Calculated properties

RbLuCl<sub>4</sub> [P2/c] was studied in r2SCAN+rVV10, where its formation energy per atom equals -2.5 eV atom⁻¹.

Ca<sub>9</sub>Si<sub>3</sub>Sb<sub>2</sub> [P-3m1] was studied in r2SCAN meta-GGA, where its V/N equals 32 Å³/atom.

RbClO<sub>4</sub> [Pnma] was studied in DD-r2SCANH with spin-orbit coupling, where its calculated E<sub>g</sub> equals 11.2 eV.

HfTi2Al [P4/mmm] was studied in r2SCAN meta-GGA, where its formation energy per atom equals -0.2 eV atom⁻¹.

Lu<sub>3</sub>Ru<sub>9</sub>Be<sub>2</sub>B<sub>4</sub> [P6/mmm] was studied in r2SCAN meta-GGA, where its maximum local magnetic moment equals 0.20 μ_B, its spontaneous magnetization equals 0.07 T, its magnitude of the spin polarisation P at the Fermi energy equals 9 % and its magnetic energy difference ΔE = E<sub>other</sub> − E<sub>FM</sub> (lowest-energy other order) equals 1 meV per magnetic atom.

Pb<sub>2</sub>MnO<sub>4</sub> [Fmm2] was studied in r2SCAN+rVV10, where its formation energy per atom equals -1.6 eV atom⁻¹.

BaRh<sub>3</sub>PbBi [P-6m2] was studied in r2SCAN meta-GGA, where its net magnetic moment μ equals 0.0 μ_B/atom.

MnPdF<sub>6</sub> [Fm-3m] was studied in r2SCAN+U, where its formation energy per atom equals -2.1 eV atom⁻¹.

Within r2SCAN meta-GGA, NaLi<sub>2</sub>AlF<sub>6</sub> [P4<sub>2</sub>/n] is found to have a V/N of 10 Å³/atom.

Within DFT (PBE), BaMnNiAs<sub>2</sub> [P4/nmm] is found to have a theoretical density of 6.22 g/cm^3, an energy relative to competing phases of 5 meV/atom, an atomization energy per atom of 3.96 eV atom⁻¹ and a DOS(E<sub>F</sub>) of 0.47 per eV per atom.

NaMnGe [P4/nmm] was studied in r2SCAN meta-GGA, where its formation energy per atom equals -0.2 eV atom⁻¹.

Within r2SCAN+U, Ba<sub>2</sub>CoFeO<sub>6</sub> [P4mm] is found to have a theoretical density of 6.49 g/cm^3 and a DOS(E<sub>F</sub>) of 0.255 per eV per atom.